Calculated properties

ordered GeSe₀.₈₇₅S₀.₁₂₅ in No. 2, v_S by r2SCAN+rVV10 with HSE06 band edges (remark: further charges may be stable) -> emission width at 300 K (hole capture at charge -1) 0.35 eV
BeZnSi₂As₄ in No. 82, (110) face, terminated by ZnSiAs₂ over BeSiAs₂, from the bulk band edges by r2SCAN -> electron affinity 3.9 eV
rock-salt calcium oxide in No. 225, N_O by r2SCAN with HSE06 band edges -> emission width at 300 K (electron capture at charge 0) 0.57 eV
ZnAs in Pbca, S on As's site by r2SCAN with HSE06 band edges -> transition level above valence band (+1/-1) 0.57 eV, transition level below conduction band (+1/-1) 0.34 eV
YbFe₂Ge₂ in No. 139, (101) face, terminated by Yb over Fe by r2SCAN -> work function 2.6 eV
ordered Mg₀.₅Hg₀.₅S in No. 156, Hᵢ, growth conditions most conducive to defect formation by r2SCAN with HSE06 band edges -> formation energy with Fermi level at valence band top (charge +1) 0.07 eV, formation energy with Fermi level at valence band top (charge 0) 1.78 eV, formation energy with Fermi level at valence band top (charge -1) 3.58 eV
Ca₂NiNbO₆ in No. 11 by r2SCAN+U -> net magnetic moment 0.1 μB/atom
ordered Mg₀.₅Cd₀.₅Te in No. 122, Cd_Mg, growth conditions most conducive to defect formation by r2SCAN+rVV10 with HSE06 band edges -> formation energy with Fermi level in mid gap 0.00 eV
cadmium pyroborate in No. 2, In_Cd, on the 2i (0.25, 0.78, 0.63) site by r2SCAN with HSE06 band edges -> unpaired electrons (charge +1) 0.00, unpaired electrons (charge 0) 1, unpaired electrons (charge -1) 0.00
Ca₂BiGaO₆ in No. 14, Sn_Bi by r2SCAN with HSE06 band edges (remark: further charges may be stable) -> unpaired electrons (charge +1) 0.00, unpaired electrons (charge 0) 1, unpaired electrons (charge -1) 0.00
B1 magnesium sulfide, (110) face, terminated by a half layer of MgS over MgS, from the bulk band edges by r2SCAN -> ionization energy 5.7 eV
Ba₂MgAl₂As₄ in No. 12, (201̄) face, terminated by a half layer of Mg over As, from the bulk band edges by r2SCAN+rVV10 -> ionization energy 3.5 eV
LiSbS2 in R-3, (13-44) surface, ending in 0.333333 Li (out of LiSbS2) over Li0.666667SbS2 (out of LiSbS2) and LiSbS2 by r2SCAN -> filled surface states above valence top 0.15 eV, tensile surface stress averaged over directions 0.1 N/m
ordered Cd₀.₂₅Zn₀.₇₅Se in No. 115, v_Zn, Wyckoff position 2f (0.5, 0.5, 0.26), growth conditions most favorable for the defect by r2SCAN+rVV10 with HSE06 band edges (remark: further charges may be stable) -> formation energy with Fermi level in mid gap 1.14 eV
ZnSiSb₂ in No. 122, v_Si by r2SCAN+rVV10 with HSE06 band edges (remark: further charges may be stable) -> zero phonon line (electron capture at charge -2) 0.64 eV, relaxation energy (electron capture at charge -2) 0.14 eV, mean phonon energy (electron capture at charge -2) 20 meV, lower bound on the Huang Rhys factor (electron capture at charge -2) 7.0, classical barrier to nonradiative capture (electron capture at charge -2) 0.46 eV, emission peak if radiative (electron capture at charge -2) 0.50 eV
ErOs₂ in No. 194, (101̄1) face, terminated by ErOs over Er by r2SCAN -> work function 3.1 eV